Simulation summary

| crystal | space group | system | functional | remark | result |
|---|---|---|---|---|---|
| MnFe₁₁Ir₄ | Pm3̄m, no. 221 | (001) biaxial strain, ε = +1.6% | GGA-PBEsol | - | volume 12.4 Å³/atom |
| InGa₇Se₇S | P3m1, no. 156 | (0001) biaxial strain, ε = +3% | PBEsol+D3(BJ) | doubtful: the gap is so narrow that the bands may be inverted | hole mass (harmonic mean over directions) 0.143 m_e |
| MgAl2O4 spinel | Fd-3m | -1% biaxial strain in the (110) plane | r2SCANh | - | calculated band gap 7.17 eV |
| W₂ZrPd₄Ge₂Si₂ | Immm, no. 71 | - | HSE | - | density of states within about 0.4 eV of the Fermi level 0.419 states/eV per atom |
| Hg₃STe₂ | C2, no. 5 | C2 ordered phase, 48% dissimilar pairs | GGA-PBEsol | doubtful: a label or description may not fit the structure that was computed | energy relative to the C2 order with 38% unlike pairs 9.167 meV/atom |
| Na₅InF₈ | R3̄m, no. 166 | - | SCAN | - | calculated band gap 5.23 eV |
| C₂₀H₁₃Br₂N | P1̄, no. 2 | - | CAM-B3LYP | - | calculated smallest direct gap 6.502 eV |
| PdSiSe₃ | C2/m, no. 12 | -2% uniaxial strain parallel to [100] | rev-vdW-DF2 | - | electron effective mass 0.32 m_e |
| KHI₂ | R3̄m, no. 166 | - | HSE | - | volume 47.2 Å³/atom |
| C7H13ClN2O5 | P21/c | - | HSE06+D3(BJ) | - | electron effective mass 3.30 m_e |
| PdTiNi₂Ge₂ | P6̄m2, no. 187 | - | GGA-PBEsol | - | volume 13.5 Å³/atom |
| SnSi₂O₆ | C222, no. 21 | C222 ordered phase, 33% dissimilar pairs | r²SCAN | - | formation energy -2.47 eV/atom |
| V₄Cd₅O₁₂ | C2/c, no. 15 | - | MACE-MPA-0 (machine-learned potential) | - | bulk modulus 135 GPa |
| CsTiI₃ | P6₃/mmc, no. 194 | (101̄0) plane strained biaxially by +2%, remaining dimensions unchanged | r²SCAN | - | magnetic moment 0.40 μB/atom |
| PtCu2Al | P4/mmm | - | EAM (force field) | doubtful: it relaxed to a cell whose proportions differ from the given one's by over 8%; without LO-TO splitting | highest zone-center phonon 302 cm-1 |
| CsScTe₂ | P6₃/mmc, no. 194 | - | SevenNet-0 (machine-learned potential) | without LO-TO splitting | highest zone-center phonon 190 cm-1 |